Simulation summary

Within PBEsol on HSE06 geometries, Mn on Ga's site next to S on N's site in wurtzite GaN (P63mc) (charge 0, spin 5/2, about Cs symmetry, nucleus: Mn with 3 N at 2.02 to 2.03 Å and 1 S at 2.33 Å, part of the defect and with the most spin) (remark: transition-metal guests' couplings missed their lab check; the orbital term is left out, and may be large) is found to have a ⁵⁵Mn isotropic hyperfine coupling constant of -42.0 MHz and a ⁵⁵Mn dipolar HFC constant (A∥ − A_iso)/2 of -2.59 MHz.